Calculated properties

formula; symmetry; system; theory; remark; result
initially bare W(110), after adsorbing 7.1 I per nm²; -; 0.85 nm² cell; rev-vdW-DF2//r²SCAN+rVV10; r2SCAN+rVV10 missed its lab check on level shifts; "work function 4.01 eV; ΔΦ relative to the unmodified surface -0.99 eV"
W₂N; I4₁/amd, #141; free-standing 0.55 nm diameter [110] nanowire, 12-atom W₈N₄ repeat unit; DFT-r2SCAN; "this method missed its lab check on elements' work functions; partly reconstructed from the ideal cut; magnetic here, unlike the bulk, perhaps spuriously; counted from a Fermi level inside its gap"; work function 4.11 eV
Nb; Im3̄m, #229; free-standing 2.05 nm diameter [100] nanowire, 60 atoms per unit cell; RPBE on rescaled r²SCAN geometries; this method missed its lab check on elements' work functions; work function 3.82 eV
ScAl; Pm3̄m, #221; free-standing 0.78 nm diameter [110] nanowire, 12-atom Al₆Sc₆ repeat unit; PBEsol on rescaled r²SCAN geometries; this method missed its lab check on elements' work functions; work function 3.37 eV
IrSi; Pnma, #62; free-standing 1.88 nm thick (001) film, 24 atomic planes, both surfaces ending in Si 0.89 Å above the adjacent Ir plane as cut; PBEsol on rescaled r²SCAN geometries; this method missed its lab check on elements' work functions; work function 4.86 eV
NbP; I41md; free-standing 0.66 nm thick (112) film, 6 atomic layers, unlike faces with the top one Nb-terminated, with 3.4 Cl atoms/nm² adsorbed in an ordered layer on the top face; DFT-r2SCAN; "this method missed its lab check on elements' work functions; magnetic here, unlike the bulk, perhaps spuriously"; electron work function W, mean of the top and bottom sides 4.65 eV
an adlayer of atomic Cu on Al/Cu-terminated θ-CuAl2(101); -; 1.41 nm² cell; rev-vdW-DF2; "the surface itself rearranges; may be far too high, as forms that rebuild the surface were set aside"; "electron work function at a surface coverage of 8.5 nm⁻² 4.50 eV; mean atoms-in-molecules (Bader) net charge per adsorbate at 8.5 per square nanometre -0.98 e"
O-covered Rh(100) surface (atomic O adlayer); -; 1.16 nm² surface supercell; rev-vdW-DF2; the surface itself rearranges; "electron work function at a surface coverage of 5.2 nm⁻² 5.73 eV; mean atoms-in-molecules (Bader) net charge per adsorbate at 5.2 per square nanometre -0.76 e; electron work function at a surface coverage of 7.7 nm⁻² 6.13 eV; mean atoms-in-molecules (Bader) net charge per adsorbate at 7.7 per square nanometre -0.73 e; electron work function at a surface coverage of 10.3 nm⁻² 6.60 eV; mean atoms-in-molecules (Bader) net charge per adsorbate at 10.3 per square nanometre -0.70 e"
layer of O adatoms on the Al-terminated (101̄1) surface of Ni₂Al₃; -; 1.21 nm² surface supercell; rev-vdW-DF2; "the surface itself rearranges; lies above a mixture of thinner and denser layers in rev-vdW-DF2"; "electron work function at a surface coverage of 8.3 nm⁻² 4.25 eV; mean atoms-in-molecules (Bader) net charge per adsorbate at 8.3 per square nanometre -1.73 e; electron work function at a surface coverage of 10.8 nm⁻² 4.93 eV; mean atoms-in-molecules (Bader) net charge per adsorbate at 10.8 per square nanometre -1.70 e"
Al₃Ti; I4/mmm, #139; free-standing 2.97 nm thick (112) film, D0₂₂ structure, 13 atomic layers; PBEsol on rescaled r²SCAN geometries; this method missed its lab check on elements' work functions; work function 4.19 eV
Re; P6₃/mmc, #194; free-standing 1.9 nm thick (10-11) film, 18 atomic planes, both surfaces ending in Re 0.35 Å above the adjacent plane as cut; RPBE on rescaled r²SCAN geometries; this method missed its lab check on elements' work functions; work function 4.79 eV
Os2Al3; I4/mmm; free-standing 1.5 nm diameter [100] nanowire, 40 atoms per repeat, as Al24Os16; DFT-r2SCAN; "this method missed its lab check on elements' work functions; magnetic here, unlike the bulk, perhaps spuriously"; work function 4.19 eV
initially clean Mo(211) after adsorption of 1.0 S atoms per nm²; -; surface unit cell of 0.97 nm²; rev-vdW-DF2//r²SCAN+rVV10; "r2SCAN+rVV10 missed its lab check on level shifts; r2SCAN+rVV10's magnetism here may be an artefact"; "work function 4.42 eV; ΔΦ relative to the unmodified surface 0.06 eV"
OsSi; Pm3̄m, #221; free-standing 2.29 nm thick (110) film, 11-atomic-layer-thick film; PBEsol on rescaled r²SCAN geometries; this method missed its lab check on elements' work functions; work function 5.14 eV
PtAl₂; Fm3̄m, #225; free-standing 0.58 nm diameter [100] nanowire, 9-atom Al₆Pt₃ repeat unit; DFT-r2SCAN; "this method missed its lab check on elements' work functions; counted from a Fermi level inside its gap"; work function 4.28 eV
Al₃Ir; P6₃/mmc, #194; free-standing 0.43 nm thick (11-20) film, 2-atomic-layer-thick film; DFT-r2SCAN; this method missed its lab check on elements' work functions; work function 4.65 eV